First-principles data

With r²SCAN on r²SCAN+rVV10 geometries, we obtain for an O atom (bonded to Ru; one of 3 alike) of intact adsorbed RuO4 on fluorinated (1̄11) facet of m-HfO₂ (θ_F = 18.3 nm⁻²) (coverage = 0.76/nm2) (remark: the surface is metastable, as it has a lower form; a bond of the surface opens; less sure, as electrons probably drifted into a level that the hole pulls down) a Bader charge of O (with the core hole, counting its charge) of -0.33 e and an adsorbate's gain of Bader electrons with the core hole (which overstates the charge transfer) of 0.32.

Calculations on a surface O atom (bonded to 2 Si, and to Al of the adsorbate; 1.0 Å below the adsorbate-free surface's top heavy atom) beside intact adsorbed AlMe2(OiPr) on SiO₂ (amorphous, 4.1 surface OH per nm²) (coverage = 0.69/nm2) with r²SCAN on r²SCAN+rVV10 geometries (remark: one small patch, and a learned potential made the glass; the surface is metastable, as it has a lower form; at best metastable, as a reacted form is lower) yield a Bader charge of O (ground state) of -1.64 e and a Bader charge of O (with the core hole, counting its charge) of -0.95 e.

Calculations on a Hf–vacancy defect pair (HfIn–VZn) in InGaZnO₄ (indium gallium zinc oxide) (P2/m) (q = -1 defect on the In lattice site with d(In–O) = 2.17–2.23 Å (×6), Ga/Zn row-ordered model) with r2SCAN yield a Bader charge of O (mean over 3 atoms 3.1 Å from the defect's centre) of -1.28 e, a Bader charge of O (one atom 3.2 Å from the defect's centre) of -1.33 e, a Bader charge of O (one atom 3.7 Å from the defect's centre) of -1.28 e, a Bader charge of O (one atom 3.8 Å from the defect's centre) of -1.31 e, a Bader charge of Zn (one atom 4.3 Å from the defect's centre) of 1.33 e and a Bader charge of Ga (one atom 4.4 Å from the defect's centre) of 1.94 e.

With r²SCAN on r²SCAN+rVV10 geometries, we obtain for a surface O atom (bonded to H and 2 Al, and to Al of the adsorbate; donating 2 H bonds to O; 0.1 Å above the adsorbate-free surface's top heavy atom) beside intact adsorbed AlMe2(OiPr) on hydroxylated alpha-phase Al₂O₃ (0001) with 15.3 × 10¹⁴ bridging OH groups per cm² (coverage = 0.73/nm2) a Bader charge of O (ground state) of -1.56 e and a Bader charge of O (with the core hole, counting its charge) of -0.96 e.

With r²SCAN on r²SCAN+rVV10 geometries, we obtain for a surface O atom (bonded to 2 Ir, and to Ru of the adsorbate; 0.4 Å above the adsorbate-free surface's top heavy atom) beside the adsorbed product of the step RuCp2 → Ru(C5H5)* + C5H5* on Ir(111)-(2×2) with 0.25 ML of O in fcc sites (coverage = 0.98/nm2) (remark: the product may have lower forms) a Bader charge of O (ground state) of -0.83 e and a Bader charge of O (with the core hole, counting its charge) of -0.65 e.

Calculations on a Si–F defect pair (Si_Zr–Fᵢ) in monoclinic ZrO₂ (P2₁/c) (charge state -1) with r2SCAN yield a Bader charge of O (mean over 3 atoms 2.0 Å from the defect's centre) of -1.51 e, a Bader charge of O (one atom 2.6 Å from the defect's centre) of -1.29 e, a Bader charge of O (mean over 3 atoms 2.7 Å from the defect's centre) of -1.27 e, a Bader charge of Zr (mean over 2 atoms 3.4 Å from the defect's centre) of 2.65 e, a Bader charge of Zr (one atom 3.5 Å from the defect's centre) of 2.67 e and a Bader charge of Zr (one atom 3.6 Å from the defect's centre) of 2.67 e.

Calculations on an O atom (in C3H9OSi; bonded to Si, and to 2 Al and Ru of the surface) of reacted SiMe3(OMe) (split into C3H9OSi (on Al and Ru) and CH3 (on Al and Ru)) on pristine RuAl (110) facet (coverage = 1.00/nm2) with r²SCAN on r²SCAN+rVV10 geometries (remark: other products may be lower) yield a Bader charge of O (ground state) of -1.64 e, a Bader charge of O (with the core hole, counting its charge) of -1.03 e and an adsorbate's gain of Bader electrons with the core hole (which overstates the charge transfer) of 0.37.